HfSi2CGe2 (Cm) by PBE => enthalpy of formation 0.16 eV/atom
Nb6AlAs (Pm-3) by MS2 (remark: doubtful: it includes the strain energy of another functional's geometry) => enthalpy of formation -0.33 eV/atom